| crystal | symmetry | theory | polycrystalline shear wave velocity [km s⁻¹] | Debye temperature from elastic wave velocities [K] |
|---|---|---|---|---|
| Ga5NAs4 | I-4 | DFT (PBEsol) | 2.971 | 363.3 |
| Zr3Cu2AuGa3Sn3 | P-1 | MACE-MPA-0 (machine-learned potential) | 2.241 | 281.6 |